Simulation summary

MgCdS2 (P-4m2), (100) surface, 18.3 Å film by HISS -> CBM depth below vacuum 3.55 eV
Au8Zn2Sn (C2/m) by DFT-PBEsol -> lowest zone-center optical phonon frequency (negative if imaginary) 32.57 cm^-1
Sc5Hf3N8 (R-3m), Cl(N) (next to 2 Hf and 4 Sc), 1/16 substitution by DFT-PBEsol -> ΔE_sub 3.63 eV
TaW2 (I4/mmm), Ta(W)^0, 27-atom simulation cell, W-rich chemical potentials by DFT-HSE06 (remark: doubtful: it includes the strain energy of another functional's geometry) -> formation enthalpy 0.57 eV
Ti2Pd2Sn (R-3m), (10-11) surface, 11.1 Å film by PET-OMat-S (machine-learned potential) -> surface energy γ 1.55 J/m^2
Cd5Hg3Se6Te2 (P1), V(Te)^0 (next to 2 Cd and 2 Hg), 32-atom supercell, elemental reference states by r2SCAN+SOC (remark: doubtful: it includes the strain energy of another functional's geometry) -> formation enthalpy 1.89 eV
PdNi3Ga3Al (R3), Ni(Al)^0, 32-atom supercell, elemental reference states by DFT (LDA) (remark: doubtful: it includes the strain energy of another functional's geometry) -> formation enthalpy 2.19 eV
L12 TiPt3 (Pm-3m), Mo(Ti), 1/8 substitution by DFT-HSE06 -> ΔE_sub 3.39 eV
LiGaSi (F-43m), (110) surface, 16.4 Å film by HISS (remark: doubtful: the gap is so narrow that the bands may be crossed or inverted) -> computed minimum direct band gap 0.522 eV
GeO2 (C2/m), (100) facet, film 13.7 angstroms in thickness by r2SCAN+rVV10 -> IP 8.86 eV
MgHgZn2Te3Se (P1) by DFT-PBEsol -> bulk modulus B 46 GPa
Mg2Ga (P63/mmc), (0001) facet, film 21.6 angstroms in thickness by vdW-DF2 -> surface energy γ 0.43 J/m^2
Mn2ZnGa (Fm-3m), (110) facet, film 8.3 angstroms in thickness by DFT-HSE06 (remark: doubtful: it includes the strain energy of another functional's geometry) -> surface energy γ 0.93 J/m^2
ScIrGa2, (110) slab, ~8 Å thick, indexed on the ordered crystal's axes, outermost Sc replaced by Mg by DFT (LDA) -> DOS within ~0.2 eV of EF 0.406 states/eV per atom
NbMn4In (F-43m), In(Nb)^0, cell size N_atoms = 24 by HISS -> DOS within ~0.4 eV of EF 0.227 states/eV per atom, spin polarisation near the Fermi level -44.76 %, total magnetization of the cell 58.67 μB, largest on-site spin moment 4.164 μB
BeZnSe2 (P-4m2) by DFT-r2SCAN -> lattice parameter a 3.812 Å, c lattice constant 5.469 Å
NaCl-type InP, Ag(In), 6.25% Ag doping by DFT-r2SCAN -> lattice parameter a 5.488 Å, average distance from the dopant site to its 6 nearest neighbors 2.689 Å, ΔV/V (per-atom volumes) -0.436 %
Mo3InS3 (P63/m), (0001) facet, film 11.1 angstroms in thickness by DFT-PBEsol (remark: doubtful: the cells may differ in a second way, such as a distortion that only some of them made, so their differences needn't come from the stated change) -> E_vac − EF 4.41 eV
SrLa2Ag (P4mm), (110) facet, film 10.6 angstroms in thickness by v2-sregTM -> computed bandgap energy 0.00 eV
Mg3ZnSn2O8 (Imm2), neutral O vacancy (next to 3 Mg and 1 Sn), 28-atom cell, from the pure elements by DFT-r2SCAN -> formation enthalpy 5.12 eV
HfTi2C (Cmmm), (100) facet, film 9.2 angstroms in thickness by DFT-HSE06 -> DOS within ~0.2 eV of EF 0.633 states/eV per atom
η-carbide-type Ti4Cu2O, Co(Cu), 1/8 substitution by PBEsol+DMFT -> maximum PM-phase persistent d-shell moment 0.437 μB, highest instantaneous on-site magnetic moment of the d electrons 1.689 μB
CsPbI2Br (Cmc21) by PET-OMAD-S (machine-learned potential) -> GH 6.44 GPa, Hill Young's modulus EH 16.83 GPa, mixing energy relative to CsPbI3 and CsPbBr3 in the Cmcm structure 6.703 meV/atom, νH 0.307, polycrystalline longitudinal sound velocity 2.067 km s⁻¹, vt (polycrystal) 1.092 km s⁻¹
Bi5Sb7 (Cm), (010) facet, film 6.6 angstroms in thickness by DFT-HSE06 -> CBM depth below vacuum 4.28 eV
Sc2CuSi3 (Fmmm), Lu(Sc) (next to 2 Cu and 10 Si), 1/12 substitution by DFT-r2SCAN -> lattice parameter a 7.495 Å, unit-cell parameter b 7.816 Å, c lattice constant 13.54 Å, average distance from the dopant site to its 12 nearest neighbors 2.961 Å, ΔV/V (per-atom volumes) 0.571 %
WMo2Co2 (I4mm) by DFT-PBEsol -> ΔEf 0.08 eV/atom
Y3RhPd2InSn2 (Amm2) by DFT-PBEsol -> average volume per atom 20.8 Å3/atom
Fr2KYBr6 (Fm-3m) by DFT-PBEsol -> GH 4.85 GPa, Hill Young's modulus EH 13.16 GPa, c11 37.14 GPa, c12 4.34 GPa, c44 1.45 GPa
SnSi7C2Ge6 (Imm2), O(i)^0, cell size N_atoms = 32 by DFT-r2SCAN -> largest displacement magnitude among host-lattice atoms 0.472 Å
Ba2Pd6AlAs (R-3m), Ga(Al), 1/4 substitution by DFT-r2SCAN -> ΔE_sub 0.19 eV
monoclinic Ga2Se3, Hg(Ga) (site 2 of 2), 1/20 substitution by DFT-r2SCAN -> lattice parameter a 6.748 Å, unit-cell parameter b 11.86 Å, c lattice constant 6.670 Å, average distance from the dopant site to its 4 nearest neighbors 2.657 Å, ΔV/V (per-atom volumes) 0.631 %
CrB4 (Immm), O(B), 1/24 substitution by DFT-PBEsol -> DOS within ~0.4 eV of EF 0.229 states/eV per atom